1. Cr<sub>2</sub>Te<sub>2</sub>O<sub>9</sub> in #43: PBE+U calculated E<sub>g</sub> sampled on the k-grid (possibly larger than the full-zone gap, set to 0 when less than 0.1 eV) 1.39 eV